First-principles data

formula & symmetry & system & method & remark & result \\
\hline
first intermediate in the cleavage of the Si–O bond of the SiO$_{2}$ cluster model Si(OSiH$_{3}$)(OH)$_{2}$-OSiH$_{3}$ by H$_{3}$PO$_{4}$ in aqueous solution & - & 3 further explicit waters, etchant at 1 mol/L, associative path; at this point: adduct & B3LYP-D4/C-PCM & - & distance between the central Si and the leaving O 1.662 angstrom \\
C14 ScRu$_{2}$ & - & - & r2SCAN + Boltzmann transport & this method missed its lab check; the mean free path is too short for Boltzmann transport to be reliable & ρ$_{ph}$ along the a axis at 295 K 74.4 micro-ohm cm; ρ$_{c}$(295 K), phonon-limited 44.7 micro-ohm cm; ρ$_{ph}$,avg at 295 K (average over directions) 60.9 micro-ohm cm \\
β phase of the clean GaAs(001)-c(4×4) surface & - & reaction H2O(g) → OH* + H* (dissociative adsorption) at the two atoms of one dimer (bare As and bare As), for the centre dimer of a block in a cell of 1.28 nm² & transition-state theory on RPBE//r2SCAN+rVV10 & r2SCAN+rVV10 missed its lab check on barriers & log10 of the rate in s⁻¹ per unoccupied site for gas-phase reactant at 1 Torr crossing the barrier at 400 °C -12.9; log10 of the rate in s⁻¹ per unoccupied site for gas-phase reactant at 1 Torr crossing the barrier at 550 °C -10.0; log10 of the rate in s⁻¹ per unoccupied site for gas-phase reactant at 1 Torr crossing the barrier at 700 °C -7.9 \\
m-hafnium oxide & - & Cu$_\text{i}$, M$_{tot}$ = 1 μ_B at q = +2, M$_{tot}$ = 0 μ_B at q = +1 & HSE06 & - & mass-weighted structural difference ΔQ = (Σ m$_{i}$ ΔR_i²)^½ between charge states +2 and +1 8.69 amu^½ Å; largest shift in atomic position between the relaxed +2 and +1 charge states 0.95 angstrom \\
CH$_{3}$N(CH)CHCN(CH$_{2}$)CH$_{3}$* → CH$_{3}$N(C)CHCN(CH$_{2}$)CH$_{3}$* + H* on Co(0001) & - & - & rev-vdW-DF2 & - & TS C···H distance (bond cleavage) 1.52 angstrom; magnitude of the TS imaginary frequency with the slab atoms held fixed 726 cm⁻¹; net QTAIM charge on the adsorbate in the transition state -1.13 e; ZPE(TS) − ZPE(reactant state) -0.12 eV \\
wurtzite ZnO with 8.33% Ca on the cation sublattice & - & stress-free, Zn$_{44}$Ca$_{4}$O$_{48}$ SQS supercell, one configuration & HSE06 & not checked against measurements & ε$_{⊥}$(0) relative to c at fixed strain 8.08; static dielectric constant along c at fixed strain 9.26 \\
reaction Rh(CH$_{2}$CHCH$_{2}$)$_{2}$* + H* → Rh(CH$_{2}$CHCH$_{2}$)* + CH$_{3}$CHCH$_{2}$* on the Rh(211) surface & - & - & rev-vdW-DF2 & the saddle is only one stage's, and another may be higher; DFT didn't follow the whole path; an earlier saddle may be higher & TS Rh···C distance (bond cleavage) 2.72 angstrom; transition-state C–H distance for the bond being formed 1.43 angstrom; magnitude of the TS imaginary frequency with the slab atoms held fixed 757 cm⁻¹; net QTAIM charge on the adsorbate in the transition state -0.25 e; ZPE(TS) − ZPE(reactant state) -0.02 eV \\
amorphous SiO$_{2}$ with 4.1 OH/nm² & - & acetic acid adsorbed, 1.45 nm² of surface per supercell & transition-state theory on HSE06-D3(BJ)//r2SCAN+rVV10 & not checked against measurements; one patch of a glass that a learned potential made; the slab has a lower form & Arrhenius desorption activation energy of the intact molecule at 250 °C 1.01 eV; log10 of the first-order rate constant for molecular desorption in s⁻¹ at 150 °C 5.7; log10 of the first-order rate constant for molecular desorption in s⁻¹ at 250 °C 8.0; log10 of the first-order rate constant for molecular desorption in s⁻¹ at 350 °C 9.6; log10 of the first-order rate constant for molecular desorption in s⁻¹ at 450 °C 10.7 \\
wurtzite AlN & P63mc & Mg on Al's site next to O on N's site, in its lowest form at each charge & DD-r2SCAN & not checked against measurements & V$_{rel}$ (q = 0) 2.9 Å3; slope of the defect formation energy versus biaxial strain in the (001) plane (tensile positive) for charge state 0 -83 meV/%; rate of change of the formation energy with uniaxial-stress tensile strain along [100], q = 0, lowest value over orientations -32 meV/%; highest slope of formation energy vs. tensile strain among defect orientations, uniaxial stress along [100], charge 0 -24 meV/% \\
the gas-phase dissociative ionization e⁻ + GeMe3Cl → GeMe2Cl⁺ + CH3 + 2 e⁻ & - & - & B2GP-PLYP-D3(BJ)//ωB97X-D3(BJ) & not checked against measurements & thermochemical threshold E$_{th}$(0 K) 10.26 eV \\
Zn-O bond cleavage in Zn(OH)(H$_{2}$O)$_{2}$-OSn(OH)$_{3}$ (a cluster model for In, Ga, Zn or Sn oxides such as IGZO or ITO) by OH⁻ in aqueous solution & - & 3 additional explicit water molecules, 1 M etchant, hydrolysis & r2SCAN-D4/SMD//B3LYP-D4 & this method missed its lab check; the metal has fewer neighbors than in many solids, so may react far more easily than its film; the metal may hold too few waters; ωB97M-V's barriers on metals are below measured ones; forms with a further bridge, which can be much lower, were left out & ΔG‡(25 °C, largest rise from reactants or any earlier minimum) 58.4 kJ/mol; base-10 logarithm of the per-bond Eyring rate in s⁻¹ at 25 °C and an etchant concentration of 1 mol L⁻¹ 2.6 \\
the reaction CH2CHCHO* + O* → CH2CHCO* + OH* on Ru(0001) & - & - & r2SCAN+rVV10//rev-vdW-DF2 & not checked against measurements & ΔE$_{rxn}$ (species adsorbed separately) 0.39 eV \\
Mg solute at the Σ17 (530)[001] symmetrical tilt GB in bcc Mo & - & areal solute density 1/0.87 nm⁻² & RPBE & only its sign in r2SCAN was checked against measurements & Rice-Wang strengthening energy per solute atom (positive = strengthening, negative = embrittling), solute in its most stable site on either fracture surface -1.70 eV \\
self-trapped hole center in the peroxide configuration (q = +2) in a low-density (5.53 g/cm³) a-InGaZnO$_{4}$ model & - & on atoms within a few Å of an O site at the top of the valence band, originally bonded to Ga at 2.00 Å, Zn at 2.06 Å, In at 2.08 Å, In at 2.16 Å, Fermi level at the conduction band minimum, against the perfect film & HSE06 (relaxed in HSE06) & a learned potential made the glass; not checked against measurements, and a related check on crystals missed; one site in one model; includes a lasting rearrangement of the glass & E$_{f}$ (q = +2) 3.81 eV \\
cleavage of chlorine from surface-bound CH$_{3}$Cl, with CH$_{3}$ and Cl both staying adsorbed, on TaSi$_{2}$(10$\bar{1}$2) terminated by silicon & - & - & rev-vdW-DF2 & this method missed its lab check; a structure isn't fully relaxed & barrier height from the adsorbed reactant to the transition state 0.72 eV; E$_{TS}$ relative to the gas-phase reactant 0.36 eV \\
zinc-blende boron nitride & - & As$_\text{B}$, +2 charge state, 1 × 10²⁰ defects per cm³, excluding phonon scattering by free carriers & HSE06 (partly with r2SCAN force constants) + T-matrix and Boltzmann transport & the same calculation in r2SCAN missed its lab check on dopants that give free carriers; from a small supercell, whose images affect the defect strongly & average defect scattering rate of 3 THz phonons from mass contrast alone 0.71 ns⁻¹; average defect scattering rate of 4 THz phonons from mass contrast alone 2.9 ns⁻¹; average defect scattering rate of 6 THz phonons from mass contrast alone 36 ns⁻¹; average defect scattering rate of 8 THz phonons from mass contrast alone 460 ns⁻¹; average defect scattering rate of 12 THz phonons from mass contrast alone 110 ns⁻¹; average defect scattering rate of 16 THz phonons from mass contrast alone 65 ns⁻¹ \\